| Compound | Space group | System | Theory | Remark | Result | expt. |
|---|---|---|---|---|---|---|
| C8H18N2Se4 | C2/m, monoclinic | - | vdW-DF-C09 | doubtful: it includes the strain energy of another functional's geometry | formation energy -0.07 eV/atom | - |
| Ge3SbO4F3 | P1, triclinic | lattice fixed to that of Ge3PO4F3 | GW (G0W0@HSE06) | - | theoretical band gap 4.67 eV | - |
| MnFePtNi | Imm2 | - | optB88-vdW | - | net magnetic moment 0.00 μB/atom | - |
| LiCoF4 | Cmmm, orthorhombic | - | CHGNet 0.3.0 (machine-learned potential) | not the ground state | elastic Debye temperature 311.5 K | - |
| SbSe2 | C2/m, monoclinic | (001)-plane biaxial strain: +2%, cell clamped out of plane | GW (G0W0@r²SCAN) | - | theoretical smallest direct gap 1.388 eV | - |
| Be3N2 | P63/mmc | +3% biaxial strain in the (0001) plane, other dimensions held | HSE06+BSE | - | binding energy of the lowest direct exciton 0.322 eV; energy of the lowest bright exciton 5.527 eV; refractive index at 589 nm with excitons 2.242 | - |
| C6F6 | P21/c | - | HSE06+D3 | - | theoretical band gap 4.70 eV | C6F6 (fluorographene): optical gap = 3.8 eV (298 K, sheets dispersed in acetone, band-to-band emission peak, photoluminescence) |
| LuNiPb | P63mc, hexagonal | under an applied pressure of 4 GPa | PBEsol+DMFT | - | largest lasting moment of a d shell in the paramagnet 0.121 μB; largest instantaneous moment of a d shell 0.994 μB; mass enhancement of the quasiparticles 1.251 | - |
| ordered YSc0.5In0.5N2 | C2/m, monoclinic | - | PET-OMat-S+D3(BJ) (machine-learned potential) | - | volume 13.2 Å³/atom | - |
| Nb3WPt8 | Immm, orthorhombic | - | HSE06 | - | formation energy -0.71 eV/atom | - |
| Sr2CuGe | R3m, rhombohedral | - | r2SCAN | doubtful: two programs disagree under PBEsol | net magnetic moment 0.10 μB/atom | - |
| Sc4Sb2PS | P4/mmm | on the lattice of Sc4Sb2PSe | PBEsol | - | theoretical band gap 0.00 eV | - |
| RuCoIr6 | P4/mmm | at 2.5 GPa | r2SCAN | - | density of states within about 0.2 eV of the Fermi level 1.075 states/eV per atom | - |
| Ba4ZnO5 | I4, tetragonal | - | AM05 | - | mean electron effective mass 0.37 m_e | - |
| Pt2Cu2Mn | R-3m, rhombohedral | lattice fixed to that of Pt2Cu2Al | r2SCAN | - | net magnetic moment 0.80 μB/atom | - |
| MgTiAg4 | Cmmm, orthorhombic | - | PBEsol | - | density of states within about 0.2 eV of the Fermi level 0.480 states/eV per atom | - |